DFT results

According to PBEsol, orthorhombic Ta3Mo5 (space group Amm2, orthorhombic) has a resistivity at 300 K of 5 μΩ cm.
At the PBEsol level, Ti4SiC2S (space group P-6m2) shows a resistivity at 300 K of 22 μΩ cm.
According to PBEsol, hexagonal CaZnAl (space group P-62m, hexagonal) has a resistivity at 300 K of 20 μΩ cm.
According to PBEsol, orthorhombic Pt2CuLi (space group Pmmm, orthorhombic) has a resistivity at 300 K of 11 μΩ cm.
At the r2SCAN level, rhombohedral CaLaSe2 (space group R-3m, rhombohedral) shows a resistivity at 300 K of 41 μΩ cm.
At the PBEsol level, orthorhombic ScTi2B4 (space group Immm, orthorhombic) shows a resistivity at 300 K of 15 μΩ cm.
According to r2SCAN, orthorhombic V2Al (space group Cmcm, orthorhombic) has a resistivity at 300 K of 65 μΩ cm.
According to r2SCAN, rhombohedral Ta2V3Nb (space group R-3m, rhombohedral) has a resistivity at 300 K of 75 μΩ cm.
At the PBEsol level, orthorhombic Ta3Al5 (space group Fmm2, orthorhombic) shows a resistivity at 300 K of 100 μΩ cm.
According to PBEsol, tetragonal TaZn2 (space group I4/mmm, tetragonal) has a resistivity at 300 K of 10 μΩ cm.
Experiment gives unstrained ZrN (rock-salt, Fm-3m) a resistivity of 13.6 μΩ cm (bulk, approximate). At the r2SCAN level, rock-salt ZrN (+3% uniaxial strain along [111], other dimensions held) shows a resistivity at 300 K of 17 μΩ cm.
At the PBEsol level, Ni6BSi2 (space group P-62m) shows a resistivity at 300 K of 20 μΩ cm.